Simulation summary

compound & case & functional & remark & stretched C-Si bond length in the TS geometry (bond breaking) [Å] & magnitude of the imaginary vibrational wavenumber at the saddle point, slab kept rigid [cm^-1] & net adsorbate charge at the transition state from Bader analysis [e] & zero-point vibrational energy correction to the forward reaction barrier [eV] \\
\hline
SiH₃CH₃(ads) → CH₃(ads) + SiH₃(ads) on NiSi₂(111) (Si termination, Cl precoverage 9.5 nm⁻²) & 1.15 nm² cell & rev-vdW-DF2 & the barrier may be too high, as the path starts above the reactants' lowest state; the surface itself rearranges; the layer rearranges into a higher form than its reference, and a lower one may exist & 2.77 & 122 & -0.16 & -0.04 \\
reaction SiCH2CHCH2* → CH2CHCH2* + Si* on Ni/Si-terminated NiSi(010) (axes b < a < c) & - & rev-vdW-DF2 & the barrier may be too low, as DFT didn't follow the whole path & 2.65 & 24 & -0.20 & -0.01 \\
SiH₃CH₃(ads) → CH₃(ads) + SiH₃(ads) on the Si-terminated (110) surface of Mo₃Si at a N(CH₃)₂ precoverage of 3.7 nm⁻² & 1.35 nm² cell & rev-vdW-DF2 & the layer rearranges into a higher form than its reference, and a lower one may exist; the search may have missed a lower arrangement of the layer & 2.27 & 304 & -0.64 & -0.04 \\